Formula  Symmetry  System  Method  Density of states within about 0.4 eV of the Fermi level [states/eV per atom]
1T-SiTe2  P-3m1  Ru substituting for Si, 1 in 9  r²SCAN+rVV10  0.487